Simulation summary

* o-hafnium(IV) oxide (space group Pca2₁), (F_O + Mg_Hf) complex, charge 0, spin 1/2, on the O site with 3 Hf at a mean 2.10 Å, about C1 symmetry, nucleus: Hf with 7 O at 2.02 to 2.27 Å, 2.27 Å from the atom with the most spin: r²SCAN on HSE06 geometries (remark: this charge is never the stable one; the electron may be partly the host's own) spin density integrated over the atom's Voronoi cell -0.011 electrons
* 4H-carborundum, point defect Moᵢ, 4H polytype, charge +3, spin 3/2, about C3v symmetry, nucleus: Si with 4 C at 1.84 to 1.99 Å and 1 Mo at 2.55 Å, 2.55 Å from the atom with the most spin, mean of 3 alike: r²SCAN on HSE06 geometries (remark: the ground state is unsure) spin density integrated over the atom's Voronoi cell 0.026 electrons